| Crystal | Symmetry | measured | Functional | Remark | Formation energy from the elements [eV/atom] |
|---|---|---|---|---|---|
| tetragonal Ti2ZrSi2 | I4/mmm | - | MACE-MPA-0 (machine-learned potential) | - | -0.68 |
| orthorhombic K2AgTaS4 | Fddd | - | PBEsol | - | -1.13 |
| Sn4Se5S3 | Cm | - | PET-MAD-S 1.6 (machine-learned potential) | - | -0.45 |
| hexagonal SiSn | P6_3mc | - | PBE | - | 0.17 |
| tetragonal CsKBrI | P4mm | - | PBEsol | - | -1.74 |
| B3 HfN | - | HfN (B1, Fm-3m): formation enthalpy -88.2 kcal/mol (298 K) | PBE | doubtful: it includes the strain energy of another functional's geometry | -1.39 |
| Hf5TaN6 | Amm2 | - | PBE | - | -1.61 |
| monoclinic CrMnV2O8 | C2/m | - | LDA | - | -2.36 |
| CoPtAl | P3m1 | - | PET-OMat-S (machine-learned potential) | - | -0.33 |
| CoNi2Fe2 | I4/mmm | - | MACE-MPA-0 (machine-learned potential) | - | 0.01 |
| rhombohedral LaTaP2F2 | R-3m | - | PBE | - | -1.41 |
| GeZrO4 | Pmn21 | - | PBEsol | - | -2.58 |
| trigonal Cd2ZnF6 | P-3m1 | - | SevenNet-l3i5 (machine-learned potential) | - | -2.21 |
| rhombohedral B4AlNP4 | R3m | - | PBEsol | - | -0.59 |
| ZrRuPtSi2 | I-4m2 | - | MS2 | - | -0.82 |
| orthorhombic In2GaN3 | Cmc2_1 | - | PET-OMAD-S+D3(BJ) (machine-learned potential) | - | -0.27 |
| trigonal NbSiCSn | P3m1 | - | r2SCAN | - | 0.52 |
| orthorhombic ZrTi2Si2Ge | Cmmm | - | PET-OMat-S (machine-learned potential) | - | -0.51 |
| rhombohedral In2NP | R3m | - | LAK | doubtful: it includes the strain energy of another functional's geometry | -0.11 |
| Li4PbN2 | I41/amd | - | PBEsol | - | -0.16 |
| AgGa4 | P-6m2 | - | PBEsol | - | 0.01 |
| trigonal Mg6S5Se | P3m1 | - | PBEsol | - | -1.38 |
| tetragonal MoTaW2 | P4/mmm | - | SevenNet-0 (machine-learned potential) | - | -0.17 |
| rhombohedral La3Co2 | R-3 | - | LAK | doubtful: it includes the strain energy of another functional's geometry | 0.26 |